DFT results

hybrid DFT (HSE06) predicts that Ga₃AlSb₃As (space group #6) has a m_e* of 0.08 m_e. HSE06+D3(BJ) gives Sn₂ZrS₃Se₃ (space group #156) a m_e* of 0.59 m_e. vdW-DF2 predicts that MgBi2F12 (space group P-1) has a m_e* of 0.92 m_e. DFT (r2SCAN) gives InLiF₄ (space group #65) a m_e* of 0.60 m_e.